Calculated properties

Sc$_2$Pd$_4$PbGe (space group P4/mmm, no. 123) was studied in r2SCAN, where its magnetization M equals 0.00 Bohr magnetons per atom.

tungsten(VI) oxide (space group P3, no. 143) was studied in HSEsol, where its magnetization M equals 0.00 Bohr magnetons per atom.

Within r2SCAN, Cs$_2$KFeF$_6$ double perovskite (remark: the magnetic order is undecided) is found to have a magnetization M of 0.50 Bohr magnetons per atom.

TiPt$_5$Hg$_2$ (space group P4/mmm, no. 123) was studied in r2SCAN, where its magnetization M equals 0.00 Bohr magnetons per atom.

Na$_2$SnS$_2$F$_2$ (space group R$\bar{3}$m, no. 166) was studied in r2SCAN, where its magnetization M equals 0.00 Bohr magnetons per atom.

Within optB86b-vdW, PoTe2 (space group P-3m1) is found to have a magnetization M of 0.00 Bohr magnetons per atom.

Within r²SCAN+rVV10, ScHf3S6 (space group C2/m) is found to have a magnetization M of 0.00 Bohr magnetons per atom.

Within r²SCAN+D4, Mo$_2$Si$_3$As$_3$SeS$_3$ (space group P$\bar{6}$, no. 174) is found to have a magnetization M of 0.00 Bohr magnetons per atom.